Calculated properties

According to r2SCAN+rVV10, CdSmCsSe3 in Cmcm has an electron DOS mass of 0.96 m_0, a hole density-of-states effective mass of 1.28 m_0, a smallest splitting between the lowest and next conduction bands near the conduction band minimum of 0.14 eV, a m*e along the lightest axis of 0.30 m_0, a largest principal value of the conduction-band effective mass tensor of 1.05 m_0 and an energy separation between the CBM and the opposite-spin conduction band edge of 0.00 eV.
At the r²SCAN level, thorium oxyselenide in P4/nmm shows an electron DOS mass of 0.55 m_0, a hole density-of-states effective mass of 0.85 m_0, a smallest splitting between the lowest and next conduction bands near the conduction band minimum of 0.96 eV, a m*e along the lightest axis of 0.40 m_0, a largest principal value of the conduction-band effective mass tensor of 1.09 m_0 and an energy separation between the CBM and the opposite-spin conduction band edge of 0.00 eV.
According to r²SCAN, Al5CuSe8 in F-43m has an electron DOS mass of 0.17 m_0, a hole density-of-states effective mass of 6.50 m_0, a smallest splitting between the lowest and next conduction bands near the conduction band minimum of 0.13 eV, a m*e along the lightest axis of 0.19 m_0, a largest principal value of the conduction-band effective mass tensor of 0.19 m_0 and an energy separation between the CBM and the opposite-spin conduction band edge of 0.00 eV.
At the r2SCAN, without spin-orbit coupling, at 300 K level, Al2CuAgTe4 in I-4 shows an electron DOS mass of 0.15 m_0 and a hole density-of-states effective mass of 0.80 m_0.
At the r2SCAN+rVV10 level, GaInAsP in R3m shows an electron DOS mass of 0.07 m_0, a hole density-of-states effective mass of 0.90 m_0, a smallest splitting between the lowest and next conduction bands near the conduction band minimum of 1.23 eV, a m*e along the lightest axis of 0.06 m_0, a largest principal value of the conduction-band effective mass tensor of 0.12 m_0 and an energy separation between the CBM and the opposite-spin conduction band edge of 0.00 eV.
At the r²SCAN level, HgMg4S5 in I-4 shows an electron DOS mass of 0.32 m_0, a hole density-of-states effective mass of 5.31 m_0, a smallest splitting between the lowest and next conduction bands near the conduction band minimum of 2.50 eV, a m*e along the lightest axis of 0.33 m_0, a largest principal value of the conduction-band effective mass tensor of 0.34 m_0 and an energy separation between the CBM and the opposite-spin conduction band edge of 0.00 eV.
According to r²SCAN, Ca3GeN3 in R-3 has an electron DOS mass of 0.91 m_0, a hole density-of-states effective mass of 3.18 m_0, a smallest splitting between the lowest and next conduction bands near the conduction band minimum of 2.12 eV, a m*e along the lightest axis of 0.73 m_0, a largest principal value of the conduction-band effective mass tensor of 1.38 m_0 and an energy separation between the CBM and the opposite-spin conduction band edge of 0.00 eV.
According to a calculation of effective masses (r2SCAN on HSE06's structure, without spin-orbit coupling), Zn4SeS3 in I-42m has an electron DOS mass of 0.18 m_0, a hole density-of-states effective mass of 2.23 m_0, a mean hole effective mass mh* of 0.78 m_0, a smallest splitting between the lowest and next conduction bands near the conduction band minimum of 1.21 eV, a m*e along the lightest axis of 0.18 m_0 and a largest principal value of the conduction-band effective mass tensor of 0.18 m_0.
At the r²SCAN level, Ca2CdS3 in Fdd2 shows an electron DOS mass of 0.37 m_0, a hole density-of-states effective mass of 11.37 m_0, a smallest splitting between the lowest and next conduction bands near the conduction band minimum of 0.61 eV, a m*e along the lightest axis of 0.35 m_0, a largest principal value of the conduction-band effective mass tensor of 0.40 m_0 and an energy separation between the CBM and the opposite-spin conduction band edge of 0.00 eV.
At the r²SCAN level, PbB2Se4 in I422 shows an electron DOS mass of 1.41 m_0, a hole density-of-states effective mass of 1.60 m_0, a smallest splitting between the lowest and next conduction bands near the conduction band minimum of 0.31 eV, a m*e along the lightest axis of 0.34 m_0, a largest principal value of the conduction-band effective mass tensor of 1.21 m_0 and an energy separation between the CBM and the opposite-spin conduction band edge of 0.00 eV.
At the r2SCAN, without spin-orbit coupling, at 300 K level, Be16Si16BiAs31 in C2 shows an electron DOS mass of 0.75 m_0 and a hole density-of-states effective mass of 0.73 m_0.
At the r2SCAN+rVV10 level, CrPrCaO4 in Cmc2_1 shows an electron DOS mass of 1.10 m_0, a hole density-of-states effective mass of 5.88 m_0, a smallest splitting between the lowest and next conduction bands near the conduction band minimum of 0.29 eV, a m*e along the lightest axis of 0.55 m_0, a largest principal value of the conduction-band effective mass tensor of 4.35 m_0 and an energy separation between the CBM and the opposite-spin conduction band edge of 0.00 eV.